{"formula": "Ga4AlN3P2", "sg": "Cm", "case": "carbon dopant on a nitrogen site (next to 3 Al and 1 Ga), sublattice concentration 1/9", "xc": "PET-OMAD-S (machine-learned potential)", "substitutional energy [eV]": 2.3}